GaN, nearest-neighbor Mg_{Ga}–Mn_{Ga} pair, charge -1, Cs symmetry, local vibrational mode: the highest of 4, mainly a stretch of N-Mg, in a phonon gap
functional: r²SCAN
remark: its lab check passed, but had no case like this
²⁴Mg → ²⁶Mg isotope shift of the harmonic frequency (defect Mg atom substituted): -2.2 cm-1